1. Mn2FeAs [F-43m]: GGA-PBEsol formation energy -0.12 eV per atom
2. AgNdSn [P6_3mc, No. 186]: r2SCAN meta-GGA formation energy -0.62 eV per atom